When hexagonal YCo(CN)6 (P6_3/mmc, no. 194) is calculated with r²SCAN, the wavenumber ν̃ of the most intense IR line is 2213 cm^-1, the intensity of the strongest IR band is 2266 km/mol, the combined IR intensity of all vibrational modes is 5019 km/mol and the maximum polar LO phonon wavenumber is 2232 cm^-1.
We ran r²SCAN+rVV10 and r²SCAN on tetragonal MgAl2Se4 (I-42m, no. 121) and found that its wavenumber ν̃ of the most intense IR line is 315 cm^-1, its intensity of the strongest IR band is 1506 km/mol, its combined IR intensity of all vibrational modes is 2284 km/mol and its maximum polar LO phonon wavenumber is 439 cm^-1.
When triclinic C6H12MgO14P2 (P-1, no. 2) is calculated with r²SCAN+rVV10 and r²SCAN, the wavenumber ν̃ of the most intense IR line is 2961 cm^-1, the intensity of the strongest IR band is 6331 km/mol, the combined IR intensity of all vibrational modes is 28619 km/mol and the maximum polar LO phonon wavenumber is 3667 cm^-1.
We ran r²SCAN+rVV10 and r²SCAN on CdI2-type MgI2 and found that its wavenumber ν̃ of the most intense IR line is 174 cm^-1, its intensity of the strongest IR band is 540 km/mol, its combined IR intensity of all vibrational modes is 654 km/mol and its maximum polar LO phonon wavenumber is 291 cm^-1.
When orthorhombic CsI2Br (Pnma, no. 62) is calculated with r²SCAN+rVV10 and r²SCAN, the wavenumber ν̃ of the most intense IR line is 166 cm^-1, the intensity of the strongest IR band is 56.8 km/mol, the combined IR intensity of all vibrational modes is 259 km/mol and the maximum polar LO phonon wavenumber is 178 cm^-1.
We ran r²SCAN+rVV10 and r²SCAN on monoclinic AuBS2 (C2/c, no. 15) and found that its wavenumber ν̃ of the most intense IR line is 675 cm^-1, its intensity of the strongest IR band is 537 km/mol, its combined IR intensity of all vibrational modes is 854 km/mol and its maximum polar LO phonon wavenumber is 730 cm^-1.
When monoclinic Ba2GdCl7 (P2_1/c, no. 14) is calculated with r²SCAN+rVV10 and HSE06, the wavenumber ν̃ of the most intense IR line is 142 cm^-1, the intensity of the strongest IR band is 225 km/mol, the combined IR intensity of all vibrational modes is 1633 km/mol and the maximum polar LO phonon wavenumber is 265 cm^-1.
We ran r²SCAN+U and HSE06 on RbFe(SO4)2 (P-3) and found that its wavenumber ν̃ of the most intense IR line is 1030 cm^-1, its intensity of the strongest IR band is 5768 km/mol, its combined IR intensity of all vibrational modes is 9979 km/mol and its maximum polar LO phonon wavenumber is 1275 cm^-1.
When Pb2Ti3O8 (C2/m) is calculated with r²SCAN+rVV10 and r²SCAN, the wavenumber ν̃ of the most intense IR line is 219 cm^-1, the intensity of the strongest IR band is 4632 km/mol, the combined IR intensity of all vibrational modes is 20122 km/mol and the maximum polar LO phonon wavenumber is 713 cm^-1.
When orthorhombic Cd3Zn2TeSe4 (Imm2, no. 44) is calculated with r²SCAN+rVV10 and r²SCAN, the wavenumber ν̃ of the most intense IR line is 177 cm^-1, the intensity of the strongest IR band is 309 km/mol, the combined IR intensity of all vibrational modes is 1632 km/mol and the maximum polar LO phonon wavenumber is 230 cm^-1.
We ran r²SCAN on cubic TiMnPtAl (F-43m, no. 216) and found that its wavenumber ν̃ of the most intense IR line is 270 cm^-1, its intensity of the strongest IR band is 3068 km/mol, its combined IR intensity of all vibrational modes is 4068 km/mol and its maximum polar LO phonon wavenumber is 360 cm^-1.
We ran r²SCAN and HSE06 on GdB3O6 (C2/c) and found that its wavenumber ν̃ of the most intense IR line is 1420 cm^-1, its intensity of the strongest IR band is 2410 km/mol, its combined IR intensity of all vibrational modes is 10071 km/mol and its maximum polar LO phonon wavenumber is 1580 cm^-1.